Calculations on the TaO₂(110)/cubic PbTiO₃(100) interface with r2SCAN+rVV10 yield a shortest distance across of 1.91 Å and an interface dipole of 0.54 eV.
Calculations on the GaAs(110)–Pd₂Si interface with r2SCAN yield an interface energy of 1.03 J/m².
Calculations on the ZnO(112̄0)/InPO₄(011) interface with r2SCAN+rVV10 with HSE06 band edges yield a valence offset (film less substrate) of 1.65 eV and a conduction offset (film less substrate) of -0.36 eV.
With r2SCAN with HSE06 band edges, we obtain for MoP on Si(001) (remark: this method failed its lab check) an electron barrier of 0.46 eV and a hole barrier of 0.66 eV.
With r2SCAN+rVV10, we obtain for Pm-3m ZrRu(110) on P-6m2 LiPd(10-10) a work of separation of 3.60 J/m², a shortest distance across of 2.60 Å and a contact potential of -0.31 eV.
With r2SCAN+rVV10, we obtain for a film of CuZn(110) on Ni₂Si(100) (Co2Si type) a work of separation of 3.07 J/m², a work of adhesion (at most twice the metal's surface energy) of 3.07 J/m², a contact angle of 26 degrees and a spacing of 1.66 Å.
Calculations on the trigonal SiO₂(101̄0)/Pd(111) interface with r2SCAN+rVV10 (remark: this method missed its lab check) yield an electronic permittivity of the film along the normal of 2.43.
Calculations on F-43m GaP(111)B on R-3 YI3(0001) with r2SCAN+rVV10 with HSE06 band edges yield a valence offset (film less substrate) of 2.45 eV and a conduction offset (film less substrate) of 1.28 eV.
Calculations on NiGe on Cd2SeTe(110) with r2SCAN with HSE06 band edges (remark: this method failed a lab check: a barrier's change between two contacts on one III–V crystal; this method failed a lab check: a barrier's change between two nitrides or other such compounds on Si or Ge) yield an electron barrier of 0.01 eV and a hole barrier of 1.09 eV.
With r2SCAN+rVV10 with HSE06 band edges, we obtain for the Sr₂Ta₂O₇(010)/Sr₂NBr(101̄4) interface a valence offset (film less substrate) of -3.57 eV and a conduction offset (film less substrate) of -2.09 eV.
With r2SCAN+rVV10, we obtain for the Si₂CN₄(100)/SrSe(100) interface a work of separation of 0.96 J/m², a shortest distance across of 2.37 Å and an interface dipole of 1.87 eV.
With r2SCAN+rVV10 with HSE06 band edges, we obtain for the RuSi(110)/trigonal SiO₂(011̄1) interface a valence offset (film less substrate) of 4.06 eV and a conduction offset (film less substrate) of -3.11 eV.
Calculations on As in place of Si at the interface of TiC(111) on 4H-SiC(000-1) (3.05×10¹⁴ per cm²) with r2SCAN (remark: a nearly equal site gives another shift; the reference site may not be converged; an idealized interface; this method failed its lab check on Si and Ge) yield a segregation energy (from the interior of 4H-SiC) of -0.15 eV.
Calculations on the WSi₂(001)/ZnO(101̄0) interface with r2SCAN+rVV10 (remark: this method failed a lab check: work of separation) yield a work of separation of 2.33 J/m².
With r2SCAN+rVV10 with HSE06 band edges, we obtain for the AlInP₂(100) [zincblende (110)]/BaHBr(101) interface a valence offset (film less substrate) of 1.93 eV and a conduction offset (film less substrate) of 0.04 eV.
Calculations on the Cu₃Sn(001)/Sr₂TiO₄(110) interface with r2SCAN+rVV10 yield a shortest distance across of 2.00 Å and an interface dipole of 1.02 eV.
With r2SCAN with HSE06 band edges, we obtain for amorphous ZrO₂ covered by crystalline HfAlN₂ (remark: a learned potential made the glass; doubtful) a hole barrier of 4.371 eV.
With r2SCAN with HSE06 band edges, we obtain for the 6H-SiC(0001)–VPt₂ interface (remark: this method failed its lab check) an electron barrier of 1.52 eV and a hole barrier of 1.39 eV.
Calculations on Nb₂Se(100) on GdNbO₄(110) with r2SCAN+rVV10 with HSE06 band edges (remark: this method failed a lab check: a barrier's change between two metals on one substrate; 4f levels left out) yield an electron barrier of 1.56 eV and a hole barrier of 3.62 eV.
Calculations on the 4H-SiC/amorphous Zr₀.₆Lu₀.₄O₁.₅₄N₀.₁₇ interface with dielectric-dependent PBE0 (remark: a learned potential made the glass) yield a calculated insulator gap of 4.957 eV.
Calculations on the SrTi₀.₇₅Zr₀.₂₅O₃–KTaO₃ heterointerface grown on KTaO₃(001) with a dielectric-dependent hybrid + spin-orbit coupling yield a hole barrier from the first layer into the second of 0.117 eV, a calculated first layer's gap of 3.671 eV and a calculated second layer's gap of 3.775 eV.
Calculations on the Zn₀.₈₇₅Hg₀.₁₂₅Se–Zn₀.₃₇₅Hg₀.₆₂₅S heterointerface grown on GaAs(001) with HSE06 + spin-orbit coupling yield an electron barrier from the first layer into the second of -0.912 eV, a hole barrier from the first layer into the second of 0.280 eV, a calculated first layer's gap of 1.847 eV and a calculated second layer's gap of 1.215 eV.
Calculations on TaAl3 on AlN(0001) with r2SCAN with HSE06 band edges (remark: this method failed its lab check) yield an electron barrier of 2.93 eV and a hole barrier of 2.67 eV.
Calculations on the InAlAs₂(001)–ZrSi interface with r2SCAN yield an interface energy of 0.56 J/m².